Computed values

low quartz (silica), Ir interstitial (Irᵢ), charge 0, spin 1/2, about C1 symmetry, nucleus: Si with 4 O at 1.61 to 1.63 Å, 2.67 Å from the atom with the most spin by r2SCAN on HSE06 geometries (remark: the isotropic part lacks core polarization) => ²⁹Si Fermi contact term -3.82 MHz, silicon-29 dipolar hyperfine coupling constant (A∥ − A_iso)/2 -0.62 MHz